Relaxed structures from a DFT study of Rh(MeCp)(chd) adsorbed on Rh(211) precovered with 7.9 O per nm²

They can include metastable forms and reference structures, such as a clean host or a free molecule. Learned potentials proposed many of the starting structures, and made any amorphous part.

A slab (O14Rh120), relaxed in rev-vdW-DF2 with the first 60 atoms held:
134
Lattice="13.4753 0 0 -2.6951 13.2031 0 0 0 27.5" pbc="T T F"
Rh 6.738 0 6
Rh -0.27 1.32 6
Rh 6.199 2.641 6
Rh -0.808 3.961 6
Rh 5.66 5.281 6
Rh -1.347 6.601 6
Rh 5.121 7.922 6
Rh -1.887 9.242 6
Rh 4.582 10.562 6
Rh -2.426 11.883 6
Rh 2.156 0.44 6.778
Rh 8.624 1.76 6.778
Rh 1.617 3.081 6.778
Rh 8.085 4.401 6.778
Rh 1.078 5.721 6.778
Rh 7.546 7.042 6.778
Rh 0.539 8.362 6.778
Rh 7.007 9.682 6.778
Rh 0 11.002 6.778
Rh 6.468 12.323 6.778
Rh 11.05 0.88 7.556
Rh 4.043 2.2 7.556
Rh 10.511 3.521 7.556
Rh 3.504 4.841 7.556
Rh 9.972 6.161 7.556
Rh 2.965 7.482 7.556
Rh 9.433 8.802 7.556
Rh 2.426 10.122 7.556
Rh 8.894 11.443 7.556
Rh 1.887 12.763 7.556
Rh 0 0 8.334
Rh 6.468 1.32 8.334
Rh -0.539 2.641 8.334
Rh 5.929 3.961 8.334
Rh -1.078 5.281 8.334
Rh 5.39 6.601 8.334
Rh -1.617 7.922 8.334
Rh 4.851 9.242 8.334
Rh -2.156 10.562 8.334
Rh 4.312 11.883 8.334
Rh 8.894 0.44 9.112
Rh 1.887 1.76 9.112
Rh 8.355 3.081 9.112
Rh 1.347 4.401 9.112
Rh 7.816 5.721 9.112
Rh 0.808 7.042 9.112
Rh 7.277 8.362 9.112
Rh 0.27 9.682 9.112
Rh 6.738 11.002 9.112
Rh -0.269 12.323 9.112
Rh 4.312 0.88 9.89
Rh 10.78 2.2 9.89
Rh 3.773 3.521 9.89
Rh 10.241 4.841 9.89
Rh 3.234 6.161 9.89
Rh 9.702 7.482 9.89
Rh 2.695 8.802 9.89
Rh 9.163 10.122 9.89
Rh 2.156 11.443 9.89
Rh 8.624 12.763 9.89
Rh 6.73 0.01 10.65
Rh 6.197 2.641 10.62
Rh 5.661 5.273 10.645
Rh 5.119 7.92 10.622
Rh 4.57 10.565 10.628
Rh 13.18 1.326 10.665
Rh 12.662 3.954 10.655
Rh 12.112 6.587 10.668
Rh 11.569 9.235 10.655
Rh 11.029 11.888 10.671
Rh 2.132 0.427 11.419
Rh 8.608 1.758 11.416
Rh 1.593 3.078 11.428
Rh 8.073 4.404 11.395
Rh 1.067 5.725 11.416
Rh 7.537 7.045 11.398
Rh 0.519 8.354 11.39
Rh 6.995 9.673 11.395
Rh -0.017 11.005 11.395
Rh 6.455 12.317 11.391
Rh 1.895 12.769 12.149
Rh 11.026 0.868 12.193
Rh 4.003 2.192 12.173
Rh 10.476 3.522 12.202
Rh 3.499 4.843 12.164
Rh 9.973 6.154 12.217
Rh 2.982 7.481 12.155
Rh 9.424 8.799 12.191
Rh 2.39 10.11 12.19
Rh 8.885 11.443 12.211
Rh 6.414 1.294 13.036
Rh -1.065 5.284 13.016
Rh 5.39 6.592 12.993
Rh 11.799 7.906 13.01
Rh 4.857 9.245 12.982
Rh 11.246 10.55 13.005
Rh 4.313 11.883 12.991
Rh 10.774 13.2 13.025
Rh 5.87 3.977 13.051
Rh 12.816 2.62 13.238
Rh 8.805 0.366 13.718
Rh 7.746 5.742 13.661
Rh 7.181 8.344 13.718
Rh 6.647 10.974 13.65
Rh 1.878 1.724 13.844
Rh 8.303 3.097 13.752
Rh 0.884 7.059 13.848
Rh 1.356 4.451 13.851
Rh 0.327 9.691 13.866
Rh -0.223 12.324 13.862
Rh 4.355 0.863 14.526
O 0.086 1.286 14.535
O 6.48 2.701 14.473
Rh 3.764 3.537 14.518
O -0.465 4.145 14.527
Rh 3.375 6.189 14.505
Rh 2.838 8.918 14.465
Rh 2.298 11.413 14.459
Rh 10.596 2.14 14.594
Rh 10.17 4.838 14.642
Rh 9.669 7.477 14.644
O -0.575 8.088 14.619
Rh 9.121 10.104 14.641
O -1.152 10.792 14.616
Rh 8.54 12.72 14.656
O 9.781 0.515 15.442
O 8.221 8.546 15.393
O 3.041 1.977 15.489
O 9.321 3.354 15.506
O 2.535 4.71 15.499
O 10.906 6.337 15.471
O 2.166 7.442 15.471
O 9.788 11.626 15.501
O 1.075 12.448 15.516
